Calculated properties

- Li-Ca-Mg compound Li<sub>2</sub>Ca<sub>2</sub>Mg<sub>15</sub> in R-3m: r²SCAN total magnetic moment per atom 0.0 μ_B/atom